DFT results

PBEsol gives B11 AgTi (remark: doubtful: the average over energy may be far from the value at the Fermi level itself, and can even change the other way) a DOS near E_F (about ±0.4 eV) of 0.584 states/eV per atom. WC predicts that intermetallic CaAuBi (space group #186) has a DOS near E_F (about ±0.4 eV) of 0.243 states/eV per atom. PBEsol gives intermetallic V6PdPt (space group #200) (1 + 1 superlattice) a DOS near E_F (about ±0.4 eV) of 1.274 states/eV per atom, a VRH shear modulus G of 98.60 GPa, a Young's modulus (Voigt–Reuss–Hill average) of 258.4 GPa, a maximum phonon frequency at Γ (simulation cell) of 280.3 cm⁻¹, a ν_H of 0.311 and a polycrystalline longitudinal elastic wave velocity v_l of 6.181 km/s. OFR2 gives the tin antimonide SnSb (space group #51) (3 + 3 superlattice) (remark: doubtful) a DOS near E_F (about ±0.4 eV) of 0.475 states/eV per atom.